Computed values

Within transition-state theory on ωB97M-V//r2SCAN+rVV10, the reaction PH3 → PH2* + H* (with the H going to the surface's O) on OH-terminated amorphous HfO$_2$ (6.7 OH nm⁻²) (cell footprint 1.19 nm², gas pressure set to 10 Pa) (remark: r2SCAN+rVV10 missed its lab check on sticking probabilities; one patch of a glass that a learned potential made; other bonds change too; the product can fall back, so it assumes a further step that takes 1 s) is found to have a lg(r$_{net}$ / s⁻¹) per site, competing pathways excluded, T = 150 °C of -13.8, a lg(r$_{net}$ / s⁻¹) per site, competing pathways excluded, T = 250 °C of -13.4, a lg(r$_{net}$ / s⁻¹) per site, competing pathways excluded, T = 350 °C of -13.2 and a lg(r$_{net}$ / s⁻¹) per site, competing pathways excluded, T = 450 °C of -12.9.

Within r2SCAN+rVV10, the reaction N-H* + AlMe3 → N-AlMe2* + CH4 (first ligand exchange) on Si(100)-2×1 surface with one NH$_2$ and one H per dimer and all NH$_2$ groups aligned on one side of the row (cell area 1.18 nm²) is found to have a ΔZPE‡ relative to the adsorbed pre-reaction complex of -0.12 eV, a zero-point energy correction to the transition-state energy relative to the separated reactants of -0.02 eV, a ΔE$_{ZPE}$ for reactant adsorption before reaction of 0.10 eV and a zero-point vibrational energy (ZPVE) correction to the energy of reaction, from separated reactants to separated products of 0.02 eV.

A Ga atom (bonded to 4 O; 3.74 Å from the defect) at an O vacancy holding one H (charge +1; as H on metal; the missing O was bonded to 1 Ga and 2 Zn; nearest metals Ga at 1.7 Å, Zn at 2.0 Å, Ga at 3.0 Å, Zn at 3.1 Å and Ga at 3.7 Å) in amorphous InGaZnO4 of low density (5.53 g/cm³) was studied in r2SCAN (remark: not checked against measurements; a learned potential made the glass; without the cell's charged background, about 0.2 eV higher per unit of positive charge; with the core hole its sign may differ), where its ΔE$_B$(Ga 1s, initial state) with respect to the pristine-film Ga average equals -0.26 eV and its ΔE$_B$(Ga 1s, initial state) with respect to the same site in the defect-free cell equals 0.26 eV.

The initial uptake of PCl3 with no inhibitor on clean germanium (100) with p(2×2) buckled dimers versus amorphous SiO$_2$ with OH groups at a density of 4.1 nm⁻² (10 Pa precursor partial pressure) was studied in transition-state theory on rev-vdW-DF2//r2SCAN+rVV10 (no better than guessing on published processes) (remark: this method missed its lab check on sticking probabilities; first steps on ideal surfaces, not a film's selectivity; one patch of a glass that a learned potential made; the limits are for a further step that takes 1 s or no time; the slab has a lower form; this approach missed its lab check on selectivity; uptake on bare Ge may be too low), where its lower bound on log10 of the ratio of the uptake rate on bare Ge to that on SiO$_2$ at 400 °C equals 7.3, its lower bound on log10 of the ratio of the uptake rate on bare Ge to that on SiO$_2$ at 500 °C equals 4.8, its lower bound on log10 of the ratio of the uptake rate on bare Ge to that on SiO$_2$ at 600 °C equals 2.8, its log10 uptake rate ratio (bare Ge/SiO$_2$, 400 °C, upper bound) equals 9.2, its log10 uptake rate ratio (bare Ge/SiO$_2$, 500 °C, upper bound) equals 8.1 and its log10 uptake rate ratio (bare Ge/SiO$_2$, 600 °C, upper bound) equals 7.2.

Within rev-vdW-DF2, the decomposition of surface-bound H$_2$ to 2 surface-bound hydrogen atoms on the Mo(110) facet (remark: it probably has a faster way to split) is found to have a breaking H–H bond length in the transition state of 1.02 Å, a magnitude of the TS imaginary frequency with the slab atoms held fixed of 636 cm-1, a total net Bader charge of the adsorbed species in the TS geometry of -0.30 e and a change in forward activation energy on including zero-point energy of -0.08 eV.

Within PBEsol on r2SCAN+rVV10 geometries, anatase TiO2 with 1 Ce for Ti in 8 formula units (stress-free, space group Cmm2, the ideal anatase cell's axes a ≤ b) (remark: not checked against measurements; functionals give different space groups) is found to have a mean Born dynamical charge of titanium in the a direction of 6.63 e, an average Born effective charge of Ti along the b axis of 6.32 e, an avg. Ti Born effective charge (BEC, cc component) of 5.40 e, a mean Born dynamical charge of cerium in the a direction of 5.24 e, an average Born effective charge of Ce along the b axis of 5.68 e and an avg. Ce Born effective charge (BEC, cc component) of 6.41 e.

The reaction O-H* + WCl5 → O-WCl4* + HCl at a full inhibitor layer of bis(dimethylamino)dimethylsilane (bound by SiMe2(NMe2)2 + H* → SiC4H12N* + C2H7N; 1.8 per nm²), less one molecule per cell, on OH-terminated amorphous Al$_2$O$_3$ (7.2 OH nm⁻²) (cell footprint 1.11 nm², gas pressure set to 10 Pa) was studied in transition-state theory on rev-vdW-DF2//r2SCAN+rVV10 (remark: not checked against measurements; one patch of a glass that a learned potential made; the slab has a lower form; with estimated vibrations), where its lg(r$_{net}$ / s⁻¹) per site, competing pathways excluded, T = 250 °C equals 4.1, its lg(r$_{net}$ / s⁻¹) per site, competing pathways excluded, T = 400 °C equals 4.0 and its lg(r$_{net}$ / s⁻¹) per site, competing pathways excluded, T = 550 °C equals 4.0.

Within ωB97M-V//ωB97X-D3(BJ), gaseous MoCp⁻ (septet, anion of: (cyclopentadienyl)molybdenum) (remark: the quintet is spin-contaminated, so the true gap may differ much) is found to have a quintet electronic energy relative to the septet of 0.43 eV.

EtI adsorbed on Co(0001), with a full layer of H in fcc hollows (adsorbed without dissociation, 1.19/nm²) was studied in r2SCAN+rVV10, where its net Bader charge of the adsorbate equals 0.01 e, its adsorbate-induced work function change equals -0.12 eV and its unsigned net spin moment of the adsorbate by Hirshfeld population analysis equals 0.01 μB.

Within r2SCAN, t-phase Hf$_{0.5}$Zr$_{0.5}$O$_2$ (P42/nmc) with 6.25% Y (cation-site basis) and 1.56% compensating O vacancies (O-site basis) (lattice-matched to the polar phase's (001) plane under -2% biaxial strain, own minimum-energy orientation, cation disorder from a single Hf$_{15}$Zr$_{15}$Y$_2$O$_{63}$ SQS) (remark: not checked against measurements) is found to have a shortest pseudocubic lattice parameter of 4.965 Å, a pseudocubic lattice parameter b$_{pc}$, with a$_{pc}$ ≤ b$_{pc}$ ≤ c$_{pc}$ of 5.141 Å and a longest edge of the pseudocubic cell of 5.172 Å.

Within PBEsol ΔSCF on r2SCAN+rVV10 geometries, a C atom (in C7H20NSi, which has no bond to the surface; bonded to 2 H, C and N; one of 2 alike) of reacted SiMe3(NEt2) (turned into C7H20NSi (with H from the slab, with no bond to the surface)) on Ru(0001) with one fcc-bound H atom per top-layer Ru atom (adsorbate coverage of 0.99 per nm²) (remark: its lab check passed, but had no case like this; other products may be lower; the hole is probably overscreened in this small cell) is found to have a binding energy of the C 1s photoemission line (zero at the Fermi level, calibrated using one measured line) of 286.79 eV.

Within r2SCAN-D4//ωB97X-D3(BJ), gaseous BCl2(NEtMe) (name: dichloro(ethylmethylamino)borane) (remark: not checked against measurements; the ion is at best metastable; a dipole-bound anion wouldn't show in this basis) is found to have an adiabatic electron affinity of -0.49 eV.

Within optB88-vdW//rev-vdW-DF2, NH$_3$(ads) → NH$_2$(ads) + H(ads) on Si-terminated NbSi$_2$(10$\bar{1}$2) (remark: not checked against measurements) is found to have a Δ$_r$E for separately adsorbed species of -0.82 eV.

Within HSE06 on r2SCAN geometries, a Ga atom (neighbours O at 1.88, 1.91, 1.93 and 2.09 Å; H at 1.69 Å; nearest metal Ga at 2.84 Å; 1.69 Å from the defect) at an O vacancy holding one H (charge 0; as H on metal; the missing O was bonded to 3 Ga; nearest metals Ga at 1.6 Å, Ga at 1.8 Å, Ga at 2.0 Å, Ga at 3.2 Å and Ga at 3.4 Å) in amorphous Ga2O3 (remark: a learned potential made the glass; this form is never the stable one in HSE06) is found to have a local s spin magnetization inside the PAW sphere of 0.052 electrons, a p spin population ρ$_p$ inside the atom's PAW sphere of 0.052 electrons and a d-orbital spin population in the atom's PAW sphere of 0.011 electrons.

Within HSE06, the point defect Pb$_{Mg}$ in MgO (energetically preferred configuration in each charge state) (remark: the supercell may bias an open shell's anisotropy; not checked against measurements) is found to have a thermodynamic transition level ε(+1/0) relative to the valence band maximum at a hydrostatic volumetric strain of -1.5% of 3.174 eV, a thermodynamic transition level ε(+1/0) relative to the valence band maximum at a hydrostatic volumetric strain of +1.5% of 3.026 eV, an ε(+1/0) − E$_{VBM}$ at -2% biaxial (001) strain of 3.195 eV, an ε(+1/0) − E$_{VBM}$ at +2% biaxial (001) strain of 2.950 eV, a defect level E(+1/0) − E$_v$, uniaxially stressed along [110] to -1% strain of 3.099 eV and a defect level E(+1/0) − E$_v$, uniaxially stressed along [110] to +1% strain of 3.022 eV.

gaseous CF3CH2I (name: 1,1,1-trifluoro-2-iodoethane) was studied in ωB97X-D3(BJ), where its length of the C–F bond equals 1.349 Å, its interatomic distance d(C-C) equals 1.512 Å, its length of the C–H bond equals 1.087 Å and its length of the C–I bond equals 2.112 Å.

an isolated neutral Br–La atom pair (lowest electronic state found, unrestricted calculation) was studied in scalar-relativistic r2SCAN (remark: spin-contaminated, so the true ground state's may differ), where its net number of unpaired spins at a separation of 0.7 Å equals 0.00 and its net number of unpaired spins at a separation of 1.4 Å equals 2.

Within r2SCAN, interstitial O in amorphous In-Ga-Zn oxide (In:Ga:Zn = 1:3:6) (at a site where it rests at charge 0 as a peroxide ion, with O bonded to Ga at 1.92 Å, Zn at 2.13 Å, Zn at 2.19 Å, and O bonded to Zn at 2.08 Å, Ga at 2.08 Å) (remark: a learned potential made the glass; not checked against measurements, and a related check on crystals missed; one site in one model; includes a lasting rearrangement of the glass) is found to have a (0/-2) level relative to the valence band maximum of 0.28 eV.

Within r2SCAN, the Σ5 (310)[001] symmetric tilt coincidence-site-lattice boundary in CsCl-type NiAl with Si occupying the Al site (A = 0.78 nm² per solute) (remark: not checked against measurements) is found to have a min E$_{seg}$ vs. substitutional solute in bulk NiAl (E$_{seg}$ < 0: segregation favored) of -0.26 eV.

Within r2SCAN+rVV10, wz-ZnO:Na,In with 4.17% Na and 4.17% In as percentages of all cation sites (no applied stress, one SQS realization with cell contents Zn$_{44}$Na$_2$In$_2$O$_{48}$, uniformly poled (one domain)) (remark: this method missed its lab check) is found to have a d$_{33}$ of 15.6 pm/V, a d$_{31}$ of -7.4 pm/V, a d$_{15}$ of -15.0 pm/V and an effective piezoelectric coefficient d33,f of a clamped film along c of 7.16 pm/V.

Within ωB97X-D3(BJ), an intermediate of the gas-phase ligand exchange Pt(acac)2 + SiH2Cl2 → Pt(acac)Cl + SiH2ClOC(CH3)(CHC(CH3)(O)) (singlet, with both the old and the new bonds; acac: acetylacetonate) is found to have a distance between the Pt and O atoms whose bond is broken in the reaction of 2.04 Å, a Mayer bond order (MBO) of the Pt–O bond cleaved during the reaction of 0.43, a distance between the Si and Cl atoms whose bond is broken in the reaction of 2.44 Å, a Mayer bond order (MBO) of the Si–Cl bond cleaved during the reaction of 0.54, a r_Pt–Cl (bond formed during the reaction) of 2.30 Å and a bond order (Mayer) of the Pt–Cl bond formed on going from reactants to products of 0.65.

Within r2SCAN+rVV10, one HCl molecule in a-SiO$_2$ with OH:Si = 1:6 (Si$_{36}$O$_{75}$H$_6$ cell) (at rest in the deepest energy well of a single cell, centered 3.1 Å from the closest atom of the undisturbed matrix, with a closest contact of 1.87 Å between H and O) (remark: the glass is a bond-switching model) is found to have a molecular Bader charge of 0.00 e, a separation of the bonded atoms in the molecule of 1.295 Å, a largest single-atom displacement of the glass network of 0.06 Å and a glass deformation energy E$_{def}$ of 0.03 eV.

Within scalar-relativistic r2SCAN, an isolated pair of neutral As and Hg atoms (lowest electronic state found, spin-unrestricted) is found to have a net number of unpaired spins at a separation of 0.9 Å of 1, a net number of unpaired spins at a separation of 1 Å of 1, a net number of unpaired spins at a separation of 1.1 Å of 1, a net number of unpaired spins at a separation of 1.2 Å of 1, a net number of unpaired spins at a separation of 1.3 Å of 1 and a net number of unpaired spins at a separation of 1.4 Å of 1.

Within r2SCAN, (Zn, O)-codoped zb-Al$_{0.75}$Sc$_{0.25}$N (Zn on 4.17% of cation sites, O on 4.17% of anion sites) (relaxed lattice parameters and positions (zero stress), one Al$_{34}$Sc$_{12}$Zn$_2$N$_{46}$O$_2$ SQS, no configurational averaging) (remark: not checked against measurements) is found to have a unit-cell parameter a of 4.502 Å.